Calculated properties

Crystal  Case  Functional  Remark  net Bader charge of the copper atom in the ground state [e]  net Bader charge of the core-ionized copper atom, core-hole charge included [e]
clean Cu(111) surface  surface Cu atom (bonded to H and 9 Cu, and to Al of the adsorbate; 0.1 Å above the adsorbate-free surface's top heavy atom; one of 2 alike) beside intact adsorbed AlH3(NEtMe2), adsorbed at an areal density of 1.14/nm²  r2SCAN on r2SCAN+rVV10 geometries  at best metastable, as a reacted form is lower  -0.09  0.45